{"compound": "one Ca atom on free-standing monolayer 1H-WSe2 with two neighbouring empty Se columns", "method": "r²SCAN+rVV10", "remark": "this method missed its lab check; an electronic state is unsure; the highest hop lies on one face, not in the crossing", "saddle-point energy for passing through, measured from the free-atom limit [eV]": -2.05, "energy of the penetration transition state referenced to bulk Ca [eV]": 0.18, "energy at the top of the pass-through path measured from the adatom state on the pristine monolayer [eV]": -1.08}
{"compound": "one O atom on free-standing graphene with a six-atom hole (one ring) whose 6 rim atoms are replaced by O", "method": "RPBE-D3(0) on r²SCAN+rVV10 geometries", "remark": "r2SCAN+rVV10 missed the one such barrier measured; the top is that of leaving the landing site, not of the opening itself; changing places with one of the sheet's atoms may be far easier; partly strain, at r2SCAN+rVV10's lattice constant", "E(TS) − E(sheet) − E(free atom) for passage through the sheet [eV]": -0.20, "energy of the penetration transition state referenced to ½ O2 [eV]": 2.69, "TS energy for passing through the layer relative to the pristine-layer adatom [eV]": 1.62}
{"compound": "single H atom on a pristine freestanding 1H-MoS2 monolayer", "method": "rev-vdW-DF2 on r²SCAN+rVV10 geometries", "remark": "r2SCAN+rVV10 missed the one such barrier measured; partly strain, at r2SCAN+rVV10's lattice constant", "E(TS) − E(sheet) − E(free atom) for passage through the sheet [eV]": 0.12, "energy of the penetration transition state referenced to ½ H2 [eV]": 2.54}
{"compound": "one F atom on free-standing monolayer h-BN with a four-atom hole (one N and its three neighbours)", "method": "r²SCAN+rVV10", "remark": "r2SCAN+rVV10 missed the one such barrier measured; bonds of the sheet break open", "E(TS) − E(sheet) − E(free atom) for passage through the sheet [eV]": -3.11, "energy of the penetration transition state referenced to ½ F2 [eV]": -2.27, "TS energy for passing through the layer relative to the pristine-layer adatom [eV]": -1.48}
{"compound": "one F atom on free-standing graphene with a six-atom hole (one ring) whose 6 rim atoms each carry one F", "method": "r²SCAN+rVV10", "remark": "r2SCAN+rVV10 missed the one such barrier measured; changing places with one of the sheet's atoms may be far easier; changing places with one of the sheet's atoms is probably far easier", "E(TS) − E(sheet) − E(free atom) for passage through the sheet [eV]": 0.20, "energy of the penetration transition state referenced to ½ F2 [eV]": 1.05, "TS energy for passing through the layer relative to the pristine-layer adatom [eV]": 1.72}
{"compound": "one Sc atom on free-standing monolayer GaSe with one Se vacancy in the upper face", "method": "rev-vdW-DF2 on r²SCAN+rVV10 geometries", "remark": "the same calculation in r2SCAN+rVV10 missed its lab check; may not be converged", "saddle-point energy for passing through, measured from the free-atom limit [eV]": -2.81, "energy at the top of the pass-through path measured from the adatom state on the pristine monolayer [eV]": -0.25}
{"compound": "one In atom on free-standing monolayer 1H-MoS2 with two S vacancies, one in each face and as close as they can be, at 6% biaxial tension", "method": "r²SCAN+rVV10", "remark": "this method missed its lab check; the saddle is unconfirmed", "saddle-point energy for passing through, measured from the free-atom limit [eV]": -2.74, "energy of the penetration transition state referenced to bulk In [eV]": -0.09, "energy at the top of the pass-through path measured from the adatom state on the pristine monolayer [eV]": -0.43}
{"compound": "one P atom on free-standing monolayer 1H-WS2 with two S vacancies, one in each face and as close as they can be", "method": "HSE06-D3(BJ) on r²SCAN+rVV10 geometries", "remark": "r2SCAN+rVV10 missed the one such barrier measured; bonds of the sheet break open; partly strain, at r2SCAN+rVV10's lattice constant", "E(TS) − E(sheet) − E(free atom) for passage through the sheet [eV]": -2.64, "TS energy for passing through the layer relative to the pristine-layer adatom [eV]": -1.96}
{"compound": "single cadmium adatom on suspended monolayer HfS2 (1T polytype) without defects", "method": "rev-vdW-DF2 on r²SCAN+rVV10 geometries", "remark": "the same calculation in r2SCAN+rVV10 missed its lab check; may not be converged", "saddle-point energy for passing through, measured from the free-atom limit [eV]": 4.53}
{"compound": "one Y atom on free-standing monolayer 1H-MoSe2 with two neighbouring empty Se columns", "method": "RPBE on r²SCAN+rVV10 geometries", "remark": "the same calculation in r2SCAN+rVV10 missed its lab check; the highest hop lies on one face, not in the crossing", "saddle-point energy for passing through, measured from the free-atom limit [eV]": -4.34, "energy at the top of the pass-through path measured from the adatom state on the pristine monolayer [eV]": -2.94}
{"compound": "one Se atom on free-standing graphene with a four-atom hole (one C and its three neighbours)", "method": "r²SCAN+rVV10", "remark": "not checked against measurements; roughly relaxed, and needn't be a minimum or a saddle", "energy relative to the isolated atom, pinned at the widest channel's narrowest point [eV]": -1.25}
{"compound": "single Zr atom on freestanding 1T-TiS2 monolayer with two S vacancies at nearest sites on opposite faces", "method": "r²SCAN+rVV10", "remark": "this method missed its lab check; the empty opening is metastable", "saddle-point energy for passing through, measured from the free-atom limit [eV]": -5.32, "energy of the penetration transition state referenced to bulk Zr [eV]": 0.64, "energy at the top of the pass-through path measured from the adatom state on the pristine monolayer [eV]": 1.06}
{"compound": "one Sc atom on an ideal, vacancy-free InSe ML membrane (freestanding)", "method": "HSE06+rVV10 on r²SCAN+rVV10 geometries", "remark": "the same calculation in r2SCAN+rVV10 missed its lab check", "saddle-point energy for passing through, measured from the free-atom limit [eV]": -1.96}
{"compound": "one S atom on free-standing monolayer 1H-WS2 with two S vacancies, one in each face and as close as they can be", "method": "HSE06-D3(BJ) on r²SCAN+rVV10 geometries", "remark": "r2SCAN+rVV10 missed the one such barrier measured; bonds of the sheet break open; changing places with one of the sheet's atoms may be far easier; partly strain, at r2SCAN+rVV10's lattice constant", "E(TS) − E(sheet) − E(free atom) for passage through the sheet [eV]": -3.23, "TS energy for passing through the layer relative to the pristine-layer adatom [eV]": -1.30}
{"compound": "one Y atom on free-standing monolayer 1H-MoS2 with Re in place of one Mo", "method": "r²SCAN+rVV10", "remark": "this method missed its lab check", "saddle-point energy for passing through, measured from the free-atom limit [eV]": 0.40, "energy of the penetration transition state referenced to bulk Y [eV]": 4.74, "energy at the top of the pass-through path measured from the adatom state on the pristine monolayer [eV]": 3.05}
{"compound": "lone Ga adatom on a suspended 1T-PtSe2 sheet, one layer thick, with a single Pt vacancy", "method": "rev-vdW-DF2 on r²SCAN+rVV10 geometries", "remark": "the same calculation in r2SCAN+rVV10 missed its lab check", "saddle-point energy for passing through, measured from the free-atom limit [eV]": -1.89, "energy at the top of the pass-through path measured from the adatom state on the pristine monolayer [eV]": -0.17}